First-principles data

r²SCAN+U gives beta-FeMoO4 (space group C2/m) a density of 4.33 g/cm³. In the lab, it shows a density of 4.368 g/cm³ (β (MnMoO4 type, monoclinic), X-ray density).